When Bi<sub>2</sub>CoAlO<sub>6</sub> [Pmm2, No. 25] ((001) in-plane biaxial strain of -1.6%) is calculated with rev-vdW-DF2 (remark: not the ground state), the max. atomic spin moment m<sub>s</sub> is 2.815 μB, the ΔE vs. the undeformed cell is 5.576 meV atom⁻¹ and the mean in-plane stress (negative in compression) is -4.290 GPa.
When Ca<sub>2</sub>FeTl<sub>2</sub>O<sub>6</sub> [Cmce, No. 64] is calculated with PBE+U, the max. atomic spin moment m<sub>s</sub> is 4.170 μB.
When Ca2OsGaO6 [Fm-3m] is calculated with r2SCAN (remark: not the ground state), the max. atomic spin moment m<sub>s</sub> is 1.343 μB.
When ferric titanate [Cmcm, No. 63] ((100) in-plane biaxial strain of +3%) is calculated with PBEsol, the max. atomic spin moment m<sub>s</sub> is 3.843 μB, the ΔE vs. the undeformed cell is 11.48 meV atom⁻¹ and the mean in-plane stress (negative in compression) is 5.253 GPa.
We ran LDA on Pb2TiMoO6 [Fm-3m, #225] (cell parameters taken from Ba2TiMoO6) (remark: doubtful) and found that its max. atomic spin moment m<sub>s</sub> is 0.000 μB.
When an ultrathin sheet of vanadium disulfide (lattice parameters set to WS<sub>2</sub> values) is calculated with LDA, the max. atomic spin moment m<sub>s</sub> is 0.000 μB.
When Tl4CuCrF8 [P4/mmm] is calculated with r2SCAN, the max. atomic spin moment m<sub>s</sub> is 3.280 μB.
When scacchite (manganese chloride) [R-3m, No. 166] is calculated with LDA (remark: not the ground state), the max. atomic spin moment m<sub>s</sub> is 4.325 μB.
We ran r2SCAN on LuMn<sub>3</sub>Ni<sub>4</sub>O<sub>12</sub> [Im-3, No. 204] and found that its max. atomic spin moment m<sub>s</sub> is 3.810 μB.
When LiP<sub>2</sub>VSe<sub>6</sub> [C2, No. 5] is calculated with HSEsol, the max. atomic spin moment m<sub>s</sub> is 1.896 μB.
We ran PBE+D3(BJ) on VSnS<sub>4</sub> [P3m1, No. 156] and found that its max. atomic spin moment m<sub>s</sub> is 1.093 μB.
When NaMn<sub>2</sub>InTe<sub>4</sub> [I-42m, No. 121] is calculated with PBEsol, the max. atomic spin moment m<sub>s</sub> is 4.014 μB.